Calculated properties

At the PBEsol ΔSCF on r2SCAN+rVV10 geometries level, a surface Ru atom (bonded to H and 9 Ru; level with the adsorbate-free surface's top heavy atom; one of 4 alike) beside reacted SiH2I2 (split into Si (on Ru), 2 × H (on Ru) and 2 × I (on Ru)) on bare Ru(0001) (coverage 0.99 per nm²) (remark: its lab check passed, but had no case like this; other products may be lower) shows an EB(Ru 3d5/2) (EF = 0, calibrated to one experimental line) of 279.67 eV and a ruthenium 3d5/2 core-electron binding energy shift (ΔCEBE) from the same level in the substrate of -0.32 eV.